First-principles data

[r2SCAN ΔSCF on r2SCAN+rVV10 geometries] hydroxylated monoclinic ZrO2(-111) surface (4.5 bridging OH/nm²), surface Zr atom (bonded to 6 O, and to Br of the adsorbate; 1.6 Å below the adsorbate-free surface's top heavy atom) beside intact adsorbed HBr, coverage 0.75 per nm² (remark: its lab check passed, but had no case like this; its calibration, in a metal, may not carry over; at best metastable, as a reacted form is lower; less sure for a transition metal in a compound): Zr 3d5/2 BE (vs. E_vac of the adsorbate-free surface, one-point calibration to experiment) = 185.89 eV